## trigonal lanthanum aluminum molybdenum oxide (LaAlMoO$_6$) (P312)
r2SCAN results
highest polar longitudinal frequency: 786 cm-1

## NdSbO4 (P21/c)
r2SCAN results
highest polar longitudinal frequency: 777 cm-1

## monoclinic copper molybdenum oxide (Cu$_2$MoO$_5$) (C2/m)
r2SCAN and HSE06 results
highest polar longitudinal frequency: 1002 cm-1

## orthorhombic neodymium orthoborate (NdBO$_3$) (Pnma)
r2SCAN results
highest polar longitudinal frequency: 1412 cm-1

## orthorhombic potassium iron fluoride (K$_2$FeF$_5$) (Pnma)
r2SCAN+U and HSE06 results
highest polar longitudinal frequency: 582 cm-1

## double perovskite Sr$_2$MnMoO$_6$ (P2$_1$/c)
r2SCAN+U and HSE06 results
highest polar longitudinal frequency: 740 cm-1

## Li6PS5I (Cc)
r2SCAN results
highest polar longitudinal frequency: 587 cm-1

## o-silicon phosphide
r2SCAN and r2SCAN+rVV10 results
highest polar longitudinal frequency: 553 cm-1